Computed values

compound; symmetry; theory; volume [Å³/atom]
VP4O12; C2/c; r2SCAN+U; 12.8
CuHfNb; P4/nmm, #129; DFT-r2SCAN; 17.1
Co2Hf3Pd; P4/mmm, #123; DFT-r2SCAN; 16.6
Ag2F5Mg; Pbcn, #60; DFT-r2SCAN; 14.2